DFT results

PBEsol run on TaNbSb2O10 (Pm), +1.5% biaxial strain in the (100) plane finished: electron effective mass m* = 0.51 m0
revTPSS run on hexagonal La2O3 (remark: doubtful) finished: electron effective mass m* = 1.31 m0
PBE run on CsPbSnCl5 (Fmmm) (remark: doubtful) finished: electron effective mass m* = 0.60 m0
PBE run on trigonal In1 N6 Sc2 Y3 (P3m1, no. 156) finished: electron effective mass m* = 0.32 m0
PBE run on MgCd2ZnO4 (P3m1) finished: electron effective mass m* = 0.12 m0
PW91 run on tetragonal Hf1 O6 Pb2 Ti1 (P4mm, no. 99) (remark: doubtful) finished: electron effective mass m* = 0.99 m0
LDA run on monoclinic Pt1 S4 Zr1 (P2/m, no. 10), biaxial ε∥ = -3%, (100) plane (remark: doubtful: the gap is so narrow that the bands may be inverted) finished: electron effective mass m* = 0.36 m0
PBEsol run on monoclinic Al3 As1 Ga1 P3 (Cm, no. 8), (001) biaxial strain, ε∥ = +2%, ε⊥ = 0 finished: electron effective mass m* = 0.40 m0